compound, space group, case, theory, remark, result
amorphous In2O3, -, "In atom (neighbours O at 2.10, 2.12, 2.13 and 2.23 Å; H at 1.84 Å; nearest metal In at 3.14 Å; 1.84 Å from the defect) at interstitial H (charge -1; as H on metal; nearest metals In at 1.8 Å, In at 2.0 Å, In at 3.1 Å, In at 3.2 Å and In at 3.2 Å)", r2SCAN ΔSCF, "not checked against measurements; a learned potential made the glass; usually not the lowest form at this charge; without the cell's charged background, about 0.2 eV higher per unit of positive charge", core-level In 3d binding-energy shift (relative to its element's mean in the defect-free film) -0.28 eV
reaction MoHCp(CO)3* → MoCp(CO)3* + H* on Mo(110) precovered with 1.7 (Cp) per nm², -, 1.75 nm² cell, rev-vdW-DF2, this method missed its lab check on clean surfaces' barriers; the clean surface's value is doubtful, "energy of the transition state less that on the clean surface, both relative to the gas -0.16 eV"
a-InGaZnO (In:Ga:Zn = 5:1:3), -, "Zn atom (bonded to 5 O; to 4 O without the defect; 2.56 Å from the defect) at interstitial H (charge +1; as a hydroxyl; nearest metals Zn at 2.6 Å, In at 2.6 Å, In at 2.7 Å, In at 2.7 Å and In at 2.8 Å)", HSE06 on r2SCAN geometries, such values missed their lab check; a learned potential made the glass, quadrupole coupling C_Q of ⁶⁷Zn 29.4 MHz
amorphous Ga-Zn oxide (Ga:Zn = 1:5), -, "O atom (bonded to 4 Zn; 3.72 Å from the defect) at an O vacancy (charge 0; the missing O was bonded to 2 Ga and 1 Zn; nearest metals Ga at 1.6 Å, Ga at 1.8 Å, Zn at 2.5 Å, Zn at 3.0 Å and Zn at 3.4 Å)", LAK on r2SCAN geometries, such values missed their lab check; a learned potential made the glass, quadrupole coupling C_Q of ¹⁷O -1.75 MHz
unpassivated Al(111) surface, -, "reaction Ni(CO)4 → Ni(CO)3* + CO* (dissociative adsorption), 1.10 nm² cell", transition-state theory on rev-vdW-DF2//r2SCAN+rVV10, r2SCAN+rVV10 missed its lab check on barriers; the saddle may be that of another motion, "log10 of the rate of crossing the barrier in s⁻¹ (from the gas at 1 Torr, per free site, 200 °C) 4.1; log10 of the rate of crossing the barrier in s⁻¹ (from the gas at 1 Torr, per free site, 300 °C) 3.5; log10 of the rate of crossing the barrier in s⁻¹ (from the gas at 1 Torr, per free site, 400 °C) 3.1; log10 of the rate constant of crossing the barrier in s⁻¹ (from an intermediate, 100 °C) 11.5; log10 of the rate constant of crossing the barrier in s⁻¹ (from an intermediate, 200 °C) 11.9; log10 of the rate constant of crossing the barrier in s⁻¹ (from an intermediate, 300 °C) 12.1"
protolytic elimination of HCl from WO2Cl2 + PH3 to form WO2(PH2)Cl in the gas phase, -, -, transition-state theory with Eckart tunneling on r2SCAN-D4//ωB97X-D3(BJ), the same calculation in ωB97M-V missed its lab check on rates, "log10 of the rate constant in cm³ molecule⁻¹ s⁻¹ (100 °C, high-pressure limit) -28.4; log10 of the rate constant in cm³ molecule⁻¹ s⁻¹ (200 °C, high-pressure limit) -25.2; log10 of the rate constant in cm³ molecule⁻¹ s⁻¹ (300 °C, high-pressure limit) -23.0; log10 of the rate constant in cm³ molecule⁻¹ s⁻¹ (400 °C, high-pressure limit) -21.5"
monoclinic ZrO2, -, "Mg-Si pair (Mg_Zr–Si_Zr), charge -2, atom: Si with 4 O at 1.64 to 1.73 Å and 1 Mg at 2.87 Å, part of the defect", PBEsol ΔSCF on r2SCAN geometries, such values missed their lab check; the frozen core may make Si's shifts 10 to 20% too large, core-level Si 2p binding-energy shift (relative to Si on Zr's site at charge 0) -0.62 eV
an O vacancy with added 2 H near the interface of amorphous Al2O3 on β-Ga2O3(-201), -, 3.3 Å into the β-Ga2O3 from interface 1, HSE, one site in one model; this method missed its lab check, isotropic Ga-69 hyperfine coupling of the atom with the most spin (charge state +1) 1219.0 MHz
low-cristobalite SiO2(101) with 4.9 NH2 per square nanometre, -, "etch step (*O)3Si(OH) + H2O(g) → (*O)2Si(OH)2 + *OH (H2O breaking the Si-O back bond), 1.63 nm² cell", r2SCAN+rVV10, "the surface is metastable, as it has a lower form", Si-O distance at the transition state (a bond that the reaction forms) 1.77 Å; O-H distance at the transition state (a bond that the reaction forms) 1.26 Å; O-H distance at the transition state (a bond that the reaction breaks) 1.16 Å; Si-O distance at the transition state (a bond that the reaction breaks) 2.04 Å; lower bound on the transition state's imaginary frequency 807 cm-1
NiSi2, Fm-3m, "H trapped at a vacancy of Ni, H next to 2 Si", r²SCAN, -, shortest H-Si distance 1.62 Å; distance of H from the nearest ideal Ni site (a vacated one) 1.05 Å
pristine β-Ga2O3(010), -, "band of the Hf-Cl stretch of Cl bonded to Hf (one mode per cell) at the reacting site after the step HfCl4 → HfCl3* + Cl*, 1.4 nm² cell", GGA-PBEsol, "other bonds also changed, which the equation doesn't show; the product may have lower forms", mean length of the stretching bonds 2.306 Å
"SiHI2 adsorbed on CsCl-type RuSi(110), Ru/Si termination, O precoverage 12.3 nm⁻²", -, 0.97 nm² cell, optB88-vdW//rev-vdW-DF2, the same calculation in rev-vdW-DF2 missed its lab check on clean surfaces; the surface itself rearranges; the layer rearranges into a lower form than its reference; the search may have missed a lower arrangement of the layer; may include a further rebuilding of the surface, "formation energy (against HI(g), SiH4(g) and H2(g)) -1.87 eV; change in adsorption energy from the clean surface (positive if weaker) 1.58 eV"
*CNC(CH3)NC → *CNC(CH2)NC + *H over Ni(111), -, -, harmonic transition-state theory on r2SCAN+rVV10//rev-vdW-DF2, the same calculation in rev-vdW-DF2 missed its lab check on barriers, "log10 of the forward rate constant in s⁻¹ (200 °C) -4.7; log10 of the forward rate constant in s⁻¹ (300 °C) -1.7; log10 of the forward rate constant in s⁻¹ (400 °C) 0.4; log10 of the backward rate constant in s⁻¹ (300 °C, per site at unit coverages) 3.1"
surface-bound Al(C2H5)F2 on aluminum-terminated Ni2Al3(10-11), -, -, RPBE//rev-vdW-DF2, the same calculation in rev-vdW-DF2 missed its lab check, "adsorption energy (negative if bound) -1.74 eV; formation energy (against Al(s), CH4(g), HF(g) and H2(g)) -2.68 eV"
cleavage of the In–N bond by aqueous OH⁻ in the In(OH)F(H2O)-NHIn(OH)2(H2O) cluster model of InN, -, "3 further explicit waters, etchant at 1 mol/L, hydrolysis", ωB97M-V/C-PCM//B3LYP-D4, "this method missed its lab check; the change with temperature is unreliable; the metal has fewer neighbors than in many solids, so may react far more easily than its film; the metal may hold too few waters; ωB97M-V's barriers on metals are below measured ones; forms with a further bridge, which can be much lower, were left out", "log10 of the Eyring rate per bond in s⁻¹ (80 °C, 1 mol/L of etchant) 3.0"
Zn4SeS3, P-43m, "Sn at the Zn position (Sn_Zn), an ordered alloy", r²SCAN, -, "unpaired electrons (charge +2) 0.0; unpaired electrons (charge +1) 1; unpaired electrons (charge 0) 0.0; local moment on the Sn atom (charge +1, in its PAW sphere) 0.19 μB"